DFT results

[r²SCAN+rVV10] methylated amorphous SiO2 (a model of SiOCH), with 2.8 Si-CH3 and 1.4 OH per nm², reaction O-H* + SiH(NMe2)3 → O-SiH(NMe2)2* + HNMe2 (SiH(NMe2)3 = tris(dimethylamino)silane), 1.45 nm² cell (remark: one patch of a glass that a learned potential made; the slab may have a lower form): length of the new Si-O bond in the product = 1.65 Å